Computed values

| formula | symmetry | system | method | remark | ω_max(Γ) [cm^-1] |
|---|---|---|---|---|---|
| C1 Pb1 V2 | P6_3/mmc | constrained to the V2CSn lattice | HSE06 | without LO-TO splitting | 735 |
| Ag1 I3 Mg1 | R-3 | - | r²SCAN+D3(BJ) | without LO-TO splitting | 234 |
| Co1 Ni1 | Pm-3m | - | PET-OMat-S (machine-learned potential) | without LO-TO splitting | 230 |
| In2 S4 Te1 | C2/m | - | LDA | without LO-TO splitting | 349 |